Simulation summary

Formula	Case	Functional	Remark	Result
clean Ti(0001)	ordered monolayer of the thiol C12H26S (R-SH → RS* + ½ H2, R = dodecyl)	BEEF-vdW on rev-vdW-DF2 geometries	not checked against measurements; r2SCAN+rVV10's magnetism here may be an artefact; a small difference, which magnifies errors; at one density or more, without spin, though the layer may be magnetic	differential reaction energy per molecule from 3.85 to 4.49 molecules/nm² (negative = favorable) -3.2 eV; differential reaction energy per molecule from 4.49 to 5.39 molecules/nm² (negative = favorable) -2.2 eV
adsorbate-free AlN(10-10)	ordered monolayer of the phosphonic acid C6H2F5O3P (R-PO(OH)2 → RPO3H* + H*, R = pentafluorophenyl, H* on a surface anion)	rev-vdW-DF2	not checked against measurements; a small difference, which magnifies errors; at one density or more, protons moved, so the layer isn't quite the equation's product; at one density or more, the molecules pull a cation off the surface, and may etch it	differential reaction energy per molecule from 3.24 to 4.32 molecules/nm² (negative = favorable) -2.3 eV
hydroxylated rutile SnO2(110), with 4.7 terminal OH and 4.7 bridging OH per nm²	ordered monolayer of the silanetriol C4H12O3Si (O-H* + R-Si(OH)3 → O-Si(OH)2R* + H2O, R = butyl)	rev-vdW-DF2	not checked against measurements; sensitive to the slab's thickness; the silanes aren't cross-linked; a small difference, which magnifies errors; at one density or more, includes a rearrangement of the surface	differential reaction energy per molecule from 3.11 to 4.66 molecules/nm² (negative = favorable) -0.3 eV
adsorbate-free MgO(100)	ordered monolayer of the phosphonic acid C10H6F17O3P (R-PO(OH)2 → RPO3H* + H*, R = 1H,1H,2H,2H-perfluorodecyl, H* on a surface anion)	r2SCAN+rVV10 on rev-vdW-DF2 geometries	not checked against measurements; a small difference, which magnifies errors; at one density or more, protons moved, so the layer isn't quite the equation's product; at one density or more, the molecules pull a cation off the surface, and may etch it	differential reaction energy per molecule from 3.25 to 3.79 molecules/nm² (negative = favorable) -5.4 eV
clean Pt(111)	ordered monolayer of the carboxylic acid C11H5F17O2 (R-COOH → RCOO* + ½ H2, R = 1H,1H,2H,2H-perfluorodecyl)	rev-vdW-DF2	not checked against measurements; a small difference, which magnifies errors	differential reaction energy per molecule from 2.50 to 3.00 molecules/nm² (negative = favorable) -1.2 eV; differential reaction energy per molecule from 3.00 to 3.75 molecules/nm² (negative = favorable) -0.5 eV
bare rutile TiO2(110)	ordered monolayer of the thiol C2H6S (R-SH → RS* + H*, R = ethyl, H* on a surface anion)	r2SCAN+rVV10 on rev-vdW-DF2 geometries	not checked against measurements; sensitive to the slab's thickness; a small difference, which magnifies errors; at one density or more, not every molecule is bonded to the surface; at one density or more, protons moved, so the layer isn't quite the equation's product	differential reaction energy per molecule from 3.49 to 5.23 molecules/nm² (negative = favorable) -0.2 eV
β-Si₃N₄(0001) (6.0 OH/nm², 6.0 NH/nm²)	ordered monolayer of the silanetriol C11H24O3Si (O-H* + R-Si(OH)3 → O-Si(OH)2R* + H2O, R = undec-10-enyl)	rev-vdW-DF2	not checked against measurements; the silanes aren't cross-linked; the uncoated surface has a lower, rebuilt form; a small difference, which magnifies errors	differential reaction energy per molecule from 2.00 to 4.00 molecules/nm² (negative = favorable) -0.7 eV
bare Al(111)	ordered monolayer of the sulfonic acid C8H18O3S (R-SO3H → RSO3* + ½ H2, R = octyl)	rev-vdW-DF2	not checked against measurements; a thicker slab binds a little more weakly; a small difference, which magnifies errors	differential reaction energy per molecule from 3.63 to 4.15 molecules/nm² (negative = favorable) -2.8 eV; differential reaction energy per molecule from 4.15 to 4.84 molecules/nm² (negative = favorable) -1.7 eV
bare tetragonal SrTiO3(001), TiO2-ended	ordered monolayer of the phosphonic acid C12H27O3P (R-PO(OH)2 → RPO3H* + H*, R = dodecyl, H* on a surface anion)	optB88-vdW on rev-vdW-DF2 geometries	not checked against measurements; a small difference, which magnifies errors	differential reaction energy per molecule from 2.20 to 3.30 molecules/nm² (negative = favorable) -5.2 eV
adsorbate-free NiAl(110)	ordered monolayer of the sulfonic acid C12H26O3S (R-SO3H → RSO3* + ½ H2, R = dodecyl)	r2SCAN+rVV10 on rev-vdW-DF2 geometries	not checked against measurements; a small difference, which magnifies errors	differential reaction energy per molecule from 3.46 to 4.33 molecules/nm² (negative = favorable) -2.9 eV
uncovered β-Ga₂O₃ (010) surface	ordered monolayer of the alcohol C4H10O (R-OH → RO* + H*, R = butyl, H* on a surface anion)	optB88-vdW on rev-vdW-DF2 geometries	not checked against measurements; the uncoated surface has a lower, rebuilt form; a small difference, which magnifies errors; at one density or more, includes a rearrangement of the surface	differential reaction energy per molecule from 1.46 to 2.91 molecules/nm² (negative = favorable) -1.9 eV; differential reaction energy per molecule from 2.91 to 4.37 molecules/nm² (negative = favorable) -2.0 eV
bare rutile GeO2(110)	ordered monolayer of the thiol C18H38S (R-SH → RS* + H*, R = octadecyl, H* on a surface anion)	optB88-vdW on rev-vdW-DF2 geometries	not checked against measurements; sensitive to the slab's thickness; a small difference, which magnifies errors	differential reaction energy per molecule from 2.80 to 3.74 molecules/nm² (negative = favorable) -2.7 eV